B3LYP gives GeSi (space group P3m1, No. 156) (at p = 4.5 GPa) a calculated energy band gap of 1.65 eV. In experiments on Si0.5Ge0.5 (alloy, amorphous), the optical gap is 1.43 eV (film, hydrogenated a-Si,Ge:H, about 50 at.% Ge, magnetron sputtered, Tauc plot).
DFT-r2SCAN predicts that HfS8Si2Ti (space group I-4m2, No. 119) has a lowest Γ-point phonon frequency excluding acoustic modes (imaginary reported as negative) of -49.00 cm-1.
DFT (LDA) predicts that intermetallic NiFe5 (space group P2/m, No. 10) (remark: doubtful: it includes the strain energy of another functional's geometry) has an E_f of 0.16 eV per atom.
r2SCAN+SOC gives Cu2STe2 (space group C2/m, No. 12) a calculated energy band gap of 0.00 eV.
N12 gives In2CuGa3O6 (indium copper gallium oxide) (space group C2/m, No. 12) (+3% (001) biaxial strain, out-of-plane dimension fixed) a calculated energy band gap of 0.00 eV.
DFT-HSE06 gives KRhS2 (potassium rhodium sulfide) (space group P-3m1, No. 164) a calculated lowest direct band-gap energy E_dir of 2.507 eV.
HSE06+BSE gives AgBO2 (space group C2/c, No. 15) a n_BSE(589 nm) of 1.988.
vdW-DF2 predicts that Ta4Pd3Pt3 (space group Cmmm) has an E_f of -0.43 eV per atom.
DFT-HSE06 gives PbTe2 (lead telluride) (space group I4/mcm, No. 140) an electronic DOS in a window of about ±0.4 eV centered on the Fermi energy of 0.064 states/eV per atom.
r2SCAN+rVV10 gives intermetallic YSc3Al4Sn4 (space group Cm, No. 8) (remark: doubtful: it includes the strain energy of another functional's geometry) an E_f of -0.47 eV per atom.
HISS predicts that NaH3N3C3O3Cl (space group R3m, No. 160) (-2.25% (0001) biaxial strain, out-of-plane dimension fixed) has a calculated lowest direct band-gap energy E_dir of 7.347 eV.
r2SCAN+SOC predicts that intermetallic WRu3 (space group Pmmn, No. 59) has an electronic DOS in a window of about ±0.2 eV centered on the Fermi energy of 0.963 states/eV per atom and a relative total energy (P63/mmc phase taken as zero) of 15.79 meV per atom.
PET-OMAD-S (machine-learned potential) predicts that MgS3SeZn3 (space group Amm2, No. 38) (biaxial ε_∥ = -3%, (001) plane) has an elastic strain energy of 9.076 meV per atom and a mean in-plane stress σ_∥ (positive = tensile) of -2.404 GPa.
PET-OMat-S (machine-learned potential) gives CsNa2LaBr6 (space group R3) a compression modulus of 11 GPa.
DD-RSH-CAM gives BaSnWO6 (barium tin tungsten oxide) (space group P312, No. 149) (in the unit cell of SrSnWO6) a calculated lowest direct band-gap energy E_dir of 5.467 eV.
DFT-PBEsol gives HfRhPtPd (space group Pmmm) an electronic DOS in a window of about ±0.2 eV centered on the Fermi energy of 0.739 states/eV per atom, a mean magnitude of the group velocity on the Fermi surface of 3.365 10⁵ m/s, a shear modulus (VRH average) of 115.6 GPa, a Young's modulus E in the Hill approximation of 298.3 GPa, an intraband plasma frequency ω_p (isotropic average) of 4.356 eV and a bulk resistivity × MFP, directional mean of 10.75 10⁻¹⁶ Ω m².
DFT-r2SCAN gives C (space group Fd-3m, No. 227) a direction-averaged lattice contribution to the thermal conductivity at 300 K of 2335 W m-1 K-1 and an average lattice thermal conductivity of the isotopically pure crystal at 300 K of 3356 W m-1 K-1. Measurements on it find a thermal conductivity of 2000 W/(m K) (diamond, 293 K).
DFT-PBEsol gives intermetallic Mo2RuNi (space group P4/mmm, No. 123) a lowest Γ-point phonon frequency excluding acoustic modes (imaginary reported as negative) of 144.2 cm-1.
rigid-ion Morse (force field) predicts that MgO3Si post-perovskite has a lowest Γ-point phonon frequency excluding acoustic modes (imaginary reported as negative) of 140.7 cm-1.
SOGGA gives SrTiF6 (strontium titanium fluoride) (space group R-3m, No. 166) (biaxial ε_∥ = -1.5%, (0001) plane) an elastic strain energy of 3.373 meV per atom and a mean in-plane stress σ_∥ (positive = tensile) of -2.331 GPa.
DFT-r2SCAN gives Cu2Ga2TeS3 (space group C2) a conduction-band effective mass of 0.15 m₀.
DFT-PBEsol predicts that AsBr3Zn3 (space group Pm, No. 6) has a volume of 26.9 A^3/atom.
TASK predicts that Cd5HgSSe5 (space group R3, No. 146) has a calculated energy band gap of 1.65 eV.
DFT-r2SCAN predicts that intermetallic WCo8 (space group I4/mmm, No. 139) (remark: doubtful) has a lowest Γ-point phonon frequency excluding acoustic modes (imaginary reported as negative) of 133.1 cm-1.